DFT results

## Al1 Bi1 Nb6 (space group No. 200)
HSE06 hybrid DFT results
density of states within about 0.2 eV of the Fermi energy: 0.989 states/eV per atom

## YZnAsO (space group R-3m)
MACE-MPA-0 (machine-learned potential) results
frequency of the lowest Γ-point optical mode (negative values denote imaginary frequencies): 72.80 1/cm

## ordered Mg₀.₂₅Cd₀.₇₅ (space group No. 139), using the MgAg₃ cell parameters
r2SCAN meta-GGA results
calculated band gap: 0.0 eV
experimental value: unstrained Mg0.25Cd0.75 (DO_19, P63/mmc): band gap = 0 eV (a metal, no gap)

## PbHg2MgTeS3 (space group P1)
DFT (PBEsol) results
VRH shear modulus G: 10.87 GPa
aggregate Young's modulus Y (VRH): 29.00 GPa
frequency of the highest optical mode at Γ in the computed cell: 353.9 1/cm
νH: 0.334
polycrystalline longitudinal elastic wave velocity vl: 2.597 km/s
speed of sound (shear waves, polycrystal): 1.297 km/s

## Y3IrNi2Al3 (space group P-62m)
DFT (PBEsol) results
second-order elastic constant C33: 136.3 GPa
second-order elastic constant C44: 51.83 GPa
νH: 0.356
polycrystalline longitudinal elastic wave velocity vl: 4.775 km/s
speed of sound (shear waves, polycrystal): 2.256 km/s
θD from the mean sound velocity: 287.6 K

## In1 Ti3 (space group No. 221)
RPA@r²SCAN results
ΔHf: -0.1 eV per atom

## Al2 N2 Zr1 (space group No. 166)
rVV10 results
density of states within about 0.2 eV of the Fermi energy: 0.243 states/eV per atom
VRH shear modulus G: 103.6 GPa
aggregate Young's modulus Y (VRH): 255.2 GPa
second-order elastic constant C11: 367.8 GPa
second-order elastic constant C12: 87.33 GPa
second-order elastic constant C13: 63.43 GPa

## Cr1 Ti4 (space group No. 87)
DFT (PBEsol) results
remark: without LO-TO splitting
highest-frequency Γ mode without LO–TO splitting: 268 1/cm